Computed values

| Crystal | Symmetry | System | Functional | Remark | Result |
|---|---|---|---|---|---|
| ordered Hf0.5Ti0.5Ge | Amm2 | - | DFT (LDA) | - | volume 16.5 Å³/atom |
| InAlO3 | R3m | - | DFT-PBEsol | - | volume 10.4 Å³/atom |
| HfMoS4 | - | free-standing 2D crystal | DFT-PBEsol | - | work function 6.18 eV |
| Sn3S5Se | P3m1 | - | DFT-PBEsol | doubtful: it includes the strain energy of another functional's geometry | formation energy -0.43 eV/atom |
| rutile chromium dioxide | P4_2/mnm | - | DFT (LDA) | - | density of states within about 0.2 eV of the Fermi level 0.286 states/eV per atom; spin polarisation near the Fermi level 99.81 %; largest spin moment on one atom 1.719 μB |
| PbCuTe2 | P4/mmm | - | DFT (r2SCAN) | - | volume 28.1 Å³/atom |
| ordered InP0.5As0.5 | P-4m2 | +2.25% uniaxial strain along [001] | PET-OMat-S (machine-learned potential) | - | volume 28.2 Å³/atom |
| MgGeO2 | P4mm | at 1.5 GPa | DFT (LDA) | - | calculated smallest direct gap 1.998 eV |
| ordered Al0.5Ga0.5N | P3m1 | -3% biaxial strain in the (11-20) plane | PET-MAD-S 1.6 (machine-learned potential) | without LO-TO splitting | highest zone-center phonon 756 cm-1 |
| BaSrTi2O6 | P4/mmm | +1.2% biaxial strain in the (110) plane | DFT-PBEsol | - | strain normal to the (110) plane -0.793 % |
| NaScRu2O6 | I-42m | - | SevenNet-l3i5 (machine-learned potential) | without LO-TO splitting | highest zone-center phonon 698 cm-1 |
| Hf3Zr2O10 | I4/mmm | -1.5% biaxial strain in the (001) plane | DFT (r2SCAN) | - | energy relative to the unstrained cell 10.82 meV/atom; mean in-plane stress, positive in tension -10.50 GPa |
| Pb3CdSe4 | R-3m | - | PET-MAD-S 1.6 (machine-learned potential) | - | volume 27.8 Å³/atom |
| half-Heusler TiNiGe | F-43m | - | MACE-MPA-0+D3(BJ) (machine-learned potential) | - | formation energy -0.66 eV/atom |
| B2NP | P-6m2 | at 3 GPa | GFN1-xTB (tight binding) | - | electron effective mass 0.74 m_e |
| Mn3ZnN | Pm-3m | -2% biaxial strain in the (001) plane | PET-OMat-S (machine-learned potential) | - | energy relative to the unstrained cell 7.952 meV/atom; mean in-plane stress, positive in tension -6.559 GPa |